DFT results

Task: estimate the r2SCAN meta-GGA result for Hf2P2S in P-3m1, no. 164.
Answer: cell volume per atom 19.6 Å³ per atom